DFT results

Al in Fm-3m, cleavage through a sheet of interstitial F in the (111) plane, 3.63 F per nm² or 1 per 4 primitive cells of the plane, neutral cell, cut between atomic planes 2.30 Å apart, with F in the crystal before cleaving by r2SCAN (remark: estimated from the stress that remains) -> elongation along the sheet normal 0.39 Å
Cu in Fm3̄m, no. 225, cleavage along a (100) plane doped with Rh at Cu sites, Rh coverage 3.92 atoms nm⁻² or 1 per 4 primitive 1×1 cells of the plane, no net cell charge, cut through a 1.79 Å interlayer gap, Rh embedded in the bulk before separation by r2SCAN (remark: estimated from the stress that remains) -> elongation along the sheet normal 0.08 Å